crystal; functional; shortest bond from adsorbate Al to surface Al [Å]; shortest bond from adsorbate I to surface Al [Å]; Al-Cl bond length within the adsorbate [Å]; Al-I bond length within the adsorbate [Å]
AlClI adsorbed on Al-terminated Ni2Al3(10-11); rev-vdW-DF2; 2.63; 2.77; 2.13; 2.79